compound	space group	functional	result	lab value
K4U5O15(TeO3)2	P-1, No. 2	r2SCAN meta-GGA	electron mass (at 3° from b) 24 m_e	-
LaYTeO6	P-31c, No. 163	r2SCAN meta-GGA	electron mass (in the ab plane) 1.8 m_e; electron mass (along c) 1.3 m_e	-
Na2CdUS4	P2/m, No. 10	r2SCAN meta-GGA	electron mass (along b) 3.1 m_e; electron mass (at 10° from a) 4.1 m_e; electron mass (at 10° from the normal to the ab plane) 13 m_e	-
NaFe2O3	P2_1/m, No. 11	r²SCAN+U	electron mass (along b) 1.8 m_e; electron mass (at 5° from the normal to the ab plane) 13 m_e	-
KAuPSeS2	C2/m, No. 12	r²SCAN+rVV10	electron mass (along b) 0.21 m_e; electron mass (at 4° from c) 0.32 m_e; electron mass (at 4° from the normal to the bc plane) 1.3 m_e	-
K3TaTe3S	R3m, No. 160	r²SCAN+rVV10	electron mass (in the ab plane) 0.94 m_e; electron mass (along c) 2.7 m_e	-
lead monotelluride (PbTe)	Cmcm, No. 63	r²SCAN+rVV10	electron mass (along b) 0.085 m_e; electron mass (along a) 0.66 m_e; electron mass (along c) 1.6 m_e	PbTe (halite, Fm-3m): electron mass 0.21 m_e (density-of-states)
Ba4O3F2	C2/m	r2SCAN meta-GGA	electron mass (along b) 0.58 m_e; electron mass (at 12° from the normal to the bc plane) 0.61 m_e; electron mass (at 12° from c) 0.89 m_e	-
(N2H5)(BF4)	C2/c, No. 15	r²SCAN+rVV10	electron mass (at 8° from the normal to the bc plane) 0.69 m_e; electron mass (along b) 1.3 m_e; electron mass (at 8° from c) 1.4 m_e	-
olivine-type lithium tetraiodozincate	-	r²SCAN+rVV10	electron mass (along b) 0.51 m_e; electron mass (along c) 0.83 m_e; electron mass (along a) 1.3 m_e	-
C40H28MnN2O6	P-1	r²SCAN+rVV10	electron mass (at 8° from b) 1.2 m_e; electron mass (at 11° from the normal to the bc plane) 3.6 m_e; electron mass (at 7° from the normal to the ab plane) 7.4 m_e	-
Rb2PdI2Cl4	I4/mmm, No. 139	r²SCAN+rVV10	electron mass (in the ab plane) 1.8 m_e; electron mass (along c) 0.063 m_e	-
Bi5Nb2O12	C2/m, No. 12	r2SCAN meta-GGA	electron mass (along b) 3.5 m_e; electron mass (along c) 6.5 m_e	-
MnCr2TeO8	Cmmm, No. 65	r²SCAN+U	electron mass (along c) 0.59 m_e; electron mass (along b) 0.76 m_e	-
Rb2(N3)Br	P4/mbm, No. 127	r²SCAN+rVV10	electron mass (in the ab plane) 0.54 m_e; electron mass (along c) 3.7 m_e	-
Na3TbBi2Se6	C2/m, No. 12	r²SCAN+rVV10	electron mass (along b) 0.34 m_e; electron mass (along a) 0.35 m_e; electron mass (normal to the ab plane) 8.4 m_e	-